First-principles data

At the HSE06 level, zinc on the hafnium site near the interface of a-HfO2 on a-InGa3Zn2O8 (a-HfO2 side of interface 2, 2.5 Å in, bonded to 6 O, E_F = E_VBM of amorphous InGa3Zn2O8, against elemental hcp Zn and hcp Hf) (remark: one site in one model; includes a wider rearrangement of the stack; not converged with the cell's size; a hybrid's energy for a metal is a doubtful reference; not checked against measurements) shows an E^f (q = 0) of 8.00 eV.
At the PBEsol (partly with r²SCAN force constants) + T-matrix and Boltzmann transport level, As_i in wurtzite GaN (q = +3, defect density 1×10²⁰ cm⁻³, without phonon-carrier scattering) (remark: the same calculation in r2SCAN missed its lab check on dopants that give free carriers; the defect's scattering is probably a little low; rough, as an atom is too loosely held to be harmonic) shows an average phonon-defect scattering rate at 1 THz due to force-constant changes only of 2.8 ns⁻¹, an average phonon-defect scattering rate at 1.5 THz due to force-constant changes only of 2.8 ns⁻¹, an average phonon-defect scattering rate at 2 THz due to force-constant changes only of 7.8 ns⁻¹, an average phonon-defect scattering rate at 3 THz due to force-constant changes only of 46 ns⁻¹, an average phonon-defect scattering rate at 4 THz due to force-constant changes only of 140 ns⁻¹ and an average phonon-defect scattering rate at 6 THz due to force-constant changes only of 150 ns⁻¹.